crystal & symmetry & system & functional & remark & nearest-neighbor distance of P at the dislocation core, charge state +1 [angstrom] & Löwdin charge on P at the dislocation core in charge state +1 [e] & separation between the most favourable binding site and the centre of the dislocation core in charge state +1 [angstrom] & ΔV/V (Voronoi) of its most favorable site in the clean core (q = +1) [%] \\
\hline
SiC & #216 & P_C at the C core of the Lomer edge dislocation, Burgers vector 1/2⟨110⟩, line along ⟨110⟩, glide plane (001), core structure: 5/7 ring, one defect per 12.3 Å of line & r2SCAN & the crystal between the cell's cores is strongly sheared & 2.18 & -0.10 & 2.7 & 12.5 \\